DFT results

formula	symmetry	system	theory	remark	result
monoclinic Mg₅ZnO₆	C2/m, no. 12	+1% biaxial strain in the (001) plane	PET-MAD-S 1.6 (machine-learned potential)	-	ΔE vs. the undeformed cell 1.992 meV/atom; mean in-plane stress (negative in compression) 3.362 GPa
tetragonal ordered Cd₀.₅Hg₀.₅Se	P4̄m2, no. 115	-1.5% biaxial strain in the (001) plane	DFT-LDA	-	ΔE vs. the undeformed cell 1.487 meV/atom; mean in-plane stress (negative in compression) -0.585 GPa
monoclinic ordered WSe₁.₇₅Te₀.₂₅	Cm, no. 8	+2.4% biaxial strain in the (100) plane	PET-OMat-S+D3(BJ) (machine-learned potential)	-	ΔE vs. the undeformed cell 14.91 meV/atom; mean in-plane stress (negative in compression) 4.678 GPa
beta-quartz SiO₂	-	+3% biaxial strain in the (10-10) plane	non-SCC DFTB (tight binding)	-	ΔE vs. the undeformed cell 15.63 meV/atom; mean in-plane stress (negative in compression) 6.394 GPa
tetragonal Ca₂CuFeO₄	P4/mmm, no. 123	+3.6% biaxial strain in the (001) plane	rigid-ion Morse (force field)	doubtful: it relaxed to a cell whose proportions differ from the given one's by over 8%	ΔE vs. the undeformed cell 41.97 meV/atom; mean in-plane stress (negative in compression) 15.25 GPa
monoclinic ordered In₀.₂₅Ga₀.₂₅Al₀.₅N	Cm, no. 8	+1.5% uniaxial strain along [001]	DFT (PBE)	-	ΔE vs. the undeformed cell 2.064 meV/atom; uniaxial stress σ (positive in tension) 3.701 GPa
rhombohedral Ti₂Si₃C₅	R3m, no. 160	-1.5% biaxial strain in the (0001) plane	MACE-MPA-0 (machine-learned potential)	-	ΔE vs. the undeformed cell 6.890 meV/atom; mean in-plane stress (negative in compression) -6.412 GPa
Mg2TlInH6	P4/mmm	+1.2% biaxial strain in the (100) plane	PET-OMat-S (machine-learned potential)	-	ΔE vs. the undeformed cell 0.847 meV/atom; mean in-plane stress (negative in compression) 0.819 GPa
PbSi5N8	R-3m	-0.75% biaxial strain in the (0001) plane	DFT (PBE)	-	ΔE vs. the undeformed cell 2.376 meV/atom; mean in-plane stress (negative in compression) -4.668 GPa
trigonal Ga₅AlAs₆	P3m1, no. 156	+2.4% biaxial strain in the (0001) plane, other dimensions held	GFN1-xTB (tight binding)	-	ΔE vs. the undeformed cell 10.75 meV/atom; mean in-plane stress (negative in compression) 2.928 GPa
hexagonal ZnTe	P6₄22, no. 181	+0.75% biaxial strain in the (0001) plane	bond-order (force field)	doubtful: it relaxed to a cell whose proportions differ from the given one's by over 8%	ΔE vs. the undeformed cell 0.656 meV/atom; mean in-plane stress (negative in compression) 0.565 GPa
GaTe	-	2D slab, -0.5% biaxial strain in its plane	PET-OMat-S (machine-learned potential)	-	ΔE vs. the undeformed cell 0.329 meV/atom; avg. in-plane σ2D (tension > 0) -0.255 N/m
H₄NF-I	-	+2.25% shear strain between [1-100] and [0001]	CHGNet 0.3.0+D3(BJ) (machine-learned potential)	-	ΔE vs. the undeformed cell 0.029 meV/atom; shear stress component 0.053 GPa
rhombohedral In₂CO	R3̄m, no. 166	-2.4% uniaxial strain along [0001]	SevenNet-l3i5 (machine-learned potential)	-	ΔE vs. the undeformed cell 3.649 meV/atom; uniaxial stress σ (positive in tension) -3.444 GPa
cubic Y2O3	Ia-3	-1.5% biaxial strain in the (001) plane, other dimensions held	DFT (PBE)	-	ΔE vs. the undeformed cell 7.094 meV/atom; mean in-plane stress (negative in compression) -4.965 GPa
hexagonal ordered W₀.₅Mo₀.₅SSe	P6̄m2, no. 187	-1.5% biaxial strain in the (0001) plane	r2SCAN+rVV10	-	ΔE vs. the undeformed cell 7.562 meV/atom; mean in-plane stress (negative in compression) -4.207 GPa